GaTiZnZr (space group No. 119), Sc atom occupying a Zr lattice site (ScZr), 1 in 8 by DFT (r2SCAN) → substitution energy -0.04 eV
B2CrTa2 (space group No. 127), C atom occupying a B lattice site (CB), 1 in 12 by r²SCAN+rVV10 → substitution energy 1.18 eV
B4Mg (space group No. 62), Ag atom occupying a Mg lattice site (AgMg), 1 in 8 by TM (remark: doubtful: it includes the strain energy of another functional's geometry) → substitution energy 2.18 eV
TiO2(B) (space group C2/m), V substituting for Ti (5-fold site), 1 in 12 by hybrid DFT (HSE06) → substitution energy 1.79 eV
CdGa2O4 (space group No. 111), Si atom occupying a Ga lattice site (SiGa), 1 in 8 by PET-OMat-S (machine-learned potential) → substitution energy -2.12 eV
Br6CuMn (space group No. 12), Ag atom occupying a Cu lattice site (AgCu), 1 in 4 by MACE-MPA-0 (machine-learned potential) (remark: doubtful: it includes the strain energy of another functional's geometry) → substitution energy 0.03 eV
Bi2In2Se5 (space group No. 164), Pb atom occupying an In lattice site (PbIn), 1 in 14 by DFT-LDA (remark: doubtful: it includes the strain energy of another functional's geometry) → substitution energy 0.09 eV
Ga4La2SnZn3 (space group No. 21), Al atom occupying a Ga lattice site (AlGa) (site 2 of 3), 1 in 12 by r²SCAN+SOC → substitution energy 0.18 eV
Sr3Fe2GaO9 (space group P-3m1), V substituting for Fe, 1 in 6 by hybrid DFT (HSE06) (remark: doubtful: it includes the strain energy of another functional's geometry) → substitution energy -5.49 eV
B2 AlRu, Sb atom occupying a Ru lattice site (SbRu), 1 in 16 by mBEEF → substitution energy 1.32 eV
HfN2Sc (space group No. 123), Zr atom occupying a Hf lattice site (ZrHf), 1 in 8 by hybrid DFT (HSE06) → substitution energy -0.08 eV
Ca2Ag5Zn2 (space group P4/mmm), Ga substituting for Zn, 1 in 8 by WC (remark: doubtful: it includes the strain energy of another functional's geometry) → substitution energy -0.41 eV
PtS (space group No. 84), Zr atom occupying a Pt lattice site (ZrPt) (site 1 of 3), 1 in 16 by DFT-LDA (remark: doubtful: it includes the strain energy of another functional's geometry) → substitution energy -1.75 eV
geikielite (MgO3Ti) (space group No. 148), Na atom occupying a Ti lattice site (NaTi), 1 in 8 by hybrid DFT (HSE06) → substitution energy 11.73 eV
Ga4Al4Te3Se5 (space group P3m1), P substituting for Te (site 1 of 3), 1 in 9 by r²SCAN+rVV10 (remark: doubtful: it includes the strain energy of another functional's geometry) → substitution energy 0.98 eV
Hf2Zn (space group No. 139), Zr atom occupying a Hf lattice site (ZrHf), 1 in 18 by r²SCAN+SOC (remark: doubtful: it includes the strain energy of another functional's geometry) → substitution energy 0.00 eV
Cr4MgS8 (space group No. 166), Ti atom occupying a Cr lattice site (TiCr) (site 2 of 2), 1 in 8 by DFT (r2SCAN) → substitution energy -2.09 eV
Ag2AlS4Tl (space group No. 82), Hg atom occupying an Ag lattice site (HgAg) (site 1 of 2), 1 in 8 by DFT (r2SCAN) → substitution energy 0.76 eV
stannite Cu2HgSnTe4, Ag atom occupying a Cu lattice site (AgCu), 1 in 8 by DFT (r2SCAN) → substitution energy 0.07 eV
AuLa2PtZn4 (space group No. 38), Ni atom occupying a Pt lattice site (NiPt), 1 in 4 by DFT (PBEsol) → substitution energy 1.42 eV
epsilon-OTi, La atom occupying a Ti lattice site (LaTi) (6-fold site), 1 in 18 by DFT (PBEsol) → substitution energy 2.58 eV
AsGa2InP2 (space group No. 156), Se atom occupying an As lattice site (SeAs) (site 2 of 2), 1 in 6 by DFT-LDA (remark: doubtful: it includes the strain energy of another functional's geometry) → substitution energy 0.37 eV
AgCuGa2Se2Te2 (space group No. 5), I atom occupying a Te lattice site (ITe), 1 in 10 by vdW-DF3-opt2 (remark: doubtful: it includes the strain energy of another functional's geometry) → substitution energy 0.11 eV
Fe3CoAl4 (space group P4/mmm), In substituting for Al (next to 4 Co and 4 Fe), 1 in 16 by MACE-MPA-0 (machine-learned potential) → substitution energy 2.03 eV
AsBiZr2 (space group No. 194), Mg atom occupying a Bi lattice site (MgBi), 1 in 8 by DFT (r2SCAN) → substitution energy 2.40 eV
orthorhombic AsCu3S4, Br atom occupying a S lattice site (BrS) (site 2 of 3), 1 in 16 by r²SCAN+rVV10 → substitution energy 0.24 eV
Mg2Pt3Al (space group Cmmm), Cu substituting for Mg (site 3 of 3), 1 in 12 by SevenNet-0 (machine-learned potential) → substitution energy 1.50 eV
C2MoW (space group No. 44), Se atom occupying a C lattice site (SeC) (next to 4 Mo and 2 W), 1 in 16 by PET-OMAD-S (machine-learned potential) → substitution energy 2.84 eV
Ca2LaNbO6 (space group R3), S substituting for O (next to 2 Ca, 1 La and 1 Nb), 1 in 18 by hybrid DFT (HSE06) (remark: doubtful) → substitution energy 2.84 eV
Mn2Ga3 (space group P4/m), Zn substituting for Ga (next to 8 Ga and 4 Mn), 1 in 18 by r²SCAN+rVV10 → substitution energy -0.14 eV
In2Mg5Sr (space group No. 71), Sn atom occupying an In lattice site (SnIn), 1 in 6 by MS2 (remark: doubtful: it includes the strain energy of another functional's geometry) → substitution energy -0.42 eV
Nb6IrSn (space group Pm-3), As substituting for Sn, 1 in 4 by DFT (r2SCAN) → substitution energy -0.67 eV